Calculated properties

compound	space group	case	theory	remark	result	measured
cinnabar-type HgTe(10-10) surface	-	10.4 Å film	PBEsol	-	EA 4.51 eV	HgTe (F-43m): electron affinity 5.5 eV
chalcopyrite GaCuSe<sub>2</sub>(110) surface	-	10.1 Å film	HSEsol	-	calculated energy gap 1.87 eV	bulk GaCuSe2 (I-42d): band gap 1.68 eV (bulk)
NbTa<sub>2</sub>C<sub>3</sub>(10-10) surface	P-3m1	11.0 Å film	PET-MAD-S 1.6 (machine-learned potential)	-	surface energy per unit area 3.61 J/m^2	-
2H-LaBr2	P63/mmc	sheet, 1 layer	PBE+D3(BJ)	-	formation enthalpy -1.89 eV/atom	-
ordered Mg<sub>0.5</sub>Cd<sub>0.5</sub>S	P3m1	tellurium dopant on a sulfur site (Te<sub>S</sub>) (next to 1 Cd and 3 Mg), 1 in 18	HSE06@PBE	-	calculated width of the largest electronic gap close to E<sub>F</sub> 2.878 eV; calculated E<sub>LUMO</sub> − E<sub>HOMO</sub> 2.878 eV	-
CoWHf(110) surface	Fmmm	8.5 Å film	BLYP	-	calculated energy gap 0.00 eV	-
InGaAlAs3	Cm	(010) surface, 6.2 Å film	HSE06@PBE	-	EA 4.55 eV	-
Hf2Ti5IrSi8	Pm	neutral Ti vacancy (site 4 of 5), 32-atom cell	PBEsol	-	average DOS within approximately ±0.4 eV of the Fermi level 0.449 states/eV per atom	-
TiGe2	Immm	-	PBE	-	average DOS within approximately ±0.2 eV of the Fermi level 0.550 states/eV per atom; average Fermi velocity 5.605 10⁵ m/s	-
Al<sub>5</sub>GaAs<sub>6</sub>	Pmm2	sulfur dopant on an arsenic site (S<sub>As</sub>) (site 3 of 4), 1 in 24	r2SCAN	doubtful	substitution energy 0.39 eV	-
MgZn7O8	P3m1	F substituting for O (site 7 of 8), 1 in 24	SevenNet-l3i5 (machine-learned potential)	-	substitution energy -0.17 eV	-
CoSb3	Im-3	Pt substituting for Co, 1 in 8	vdW-DF-cx	doubtful	total magnetic moment per cell 0.014 Bohr magnetons; largest on-site spin moment 0.003 Bohr magnetons	-